When a CH3CH2CH2C adsorbate on γ-phase TiAl(110) with Al termination is calculated with rev-vdW-DF2, the shortest C–Ti bond length between adsorbate and surface is 2.08 angstrom, the shortest C–Al bond length between adsorbate and surface is 2.11 angstrom and the longest C–C bond in the adsorbed species is 1.54 angstrom.
We ran r2SCAN+rVV10 on Mo(CO)6 adsorbed on the clean C54 TiSi2(001) surface (undissociated, 0.64 molecules/nm²) (remark: the thin slab distorts; the surface is metastable, as it has a lower form; at best metastable, as a reacted form is lower in r2SCAN+rVV10) and found that its shortest bond from adsorbate C to surface Ti is 2.13 angstrom, its shortest bond from adsorbate O to surface Ti is 2.14 angstrom, its shortest bond from adsorbate C to surface Si is 1.90 angstrom, its shortest bond from adsorbate O to surface Si is 1.76 angstrom, its largest Δr(C–O) upon adsorption is 0.342 angstrom and its largest Δr(Mo–C) upon adsorption is 0.209 angstrom.
We ran rev-vdW-DF2 on CO2 on the Ti-ended clean TiN(111) slab (undissociated, 1.08 molecules/nm²) (remark: the program warned about an electronic state; at best metastable, as a reacted form is lower in r2SCAN+rVV10) and found that its shortest bond from adsorbate C to surface Ti is 2.13 angstrom.
We ran rev-vdW-DF2 on CH2N on Al-terminated Al3Ti(110) and found that its shortest C–Ti bond length between adsorbate and surface is 2.46 angstrom, its shortest N–Al bond length between adsorbate and surface is 1.88 angstrom, its shortest N–Ti bond length between adsorbate and surface is 2.24 angstrom, its adsorbate C–H bond length is 1.10 angstrom and its adsorbate C–N bond length is 1.39 angstrom.
When HfCp(NMe2)3 adsorbed on bare Ti(0001) (undissociated, 0.84 molecules/nm²) is calculated with rev-vdW-DF2 (remark: the program warned about an electronic state; at best metastable, as a reacted form is lower in r2SCAN+rVV10), the shortest bond from adsorbate C to surface Ti is 2.09 angstrom.